Cl-on-O substitution in a metal-insulator-metal stack (monoclinic HfO2(010), W(110) electrodes, 5.6 added O/nm²), d = 2.1 Å from the electrode's outermost plane, interface 1, 2 Hf + 2 W coordination, 9.4×10¹³ cm^-2 by r²SCAN (remark: one site in one model; the defect moves or rebonds away from this site; includes another atom's leaving its site) => number of electrons donated to the metal gate by the defect, Bader partitioning 0.52, closest-neighbor bond length of the Cl atom, to W 2.57 Å, Q_Bader(Cl) -0.75 e
Si replacing Hf in the TaN(001) / a-HfO2 / TaN(001) stack, d = 2.4 Å from the electrode's outermost plane, interface 1, 1 N + 6 O coordination, 8.0×10¹³ cm^-2 by GGA-PBEsol (remark: one site in one model) => number of electrons donated to the metal gate by the defect, Bader partitioning 1.25, Q_Bader(Si) 3.16 e
interstitial hydrogen in an m-ZrO2(010) stack contacted on both sides by TiN(001) electrodes, with an O excess of 5.5 nm⁻², in m-ZrO2, 4.5 Å from the electrode surface plane at interface 1, areal density 9.2×10¹³ cm⁻² by r²SCAN (remark: one site in one model) => number of electrons donated to the metal gate by the defect, Bader partitioning 0.37, Q_Bader(H) 0.62 e, closest-neighbor bond length of the H atom, to O 0.990 Å
an O vacancy in a stack of monoclinic HfO2(010) between TiN(001) electrodes, 2.2 Å from the electrode's outer plane at interface 2, at a site bonded to 4 Hf + 1 Ti, 9.4×10¹³ per cm² by r²SCAN (remark: one site in one model) => number of electrons donated to the metal gate by the defect, Bader partitioning 0.18, d_min(Hf–Hf) across the vacancy 3.14 Å
one Mg atom replacing Hf in the TiN(111)/o-Hf0.5Zr0.5O2/TiN(111) structure with 5.6 added O per nm², 3.0 Å off the electrode's outermost plane at interface 1, site: 7 O, 6.3×10¹³ per cm² by LAK (remark: one site in one model) => number of electrons donated to the metal gate by the defect, Bader partitioning -0.82, Q_Bader(Mg) 1.76 e
N_O in W(001)/o-Hf0.5Zr0.5O2/W(001), d = 1.9 Å from the electrode's outermost plane, interface 1, 2 Hf + 1 W coordination, 7.5×10¹³ cm^-2 by HSE (remark: one site in one model) => number of electrons donated to the metal gate by the defect, Bader partitioning -0.22, Q_Bader(N) -1.65 e
H_i in a supercell of amorphous Al2O3 between TiN(001) electrode slabs, at interface 1, 1.1 Å away from the last atomic plane of the electrode, 8.6×10¹³ cm⁻² by HSE (remark: one site in one model) => number of electrons donated to the metal gate by the defect, Bader partitioning 0.34, Q_Bader(H) 0.37 e
Mg_Al in the Mo(110)/a-Al2O3/Mo(110) stack, 2.9 Å off the electrode's outermost plane at interface 1, site: 4 O, 8.9×10¹³ per cm² by LAK (remark: one site in one model; includes another atom's leaving its site) => number of electrons donated to the metal gate by the defect, Bader partitioning -0.61, Q_Bader(Mg) 1.76 e